Computed values

CdHgS2 (space group P-4m2), +2.25% shear strain between [110] and [001] / CHGNet 0.3.0+D3(BJ) (machine-learned potential) (remark: without LO-TO splitting) / top zone-centre optical mode: 303 cm-1
ZrRuN2 (space group R-3m), +2% biaxial strain in the (0001) plane, other dimensions held / DFT-LDA / calculated direct gap Eg,dir: 0.621 eV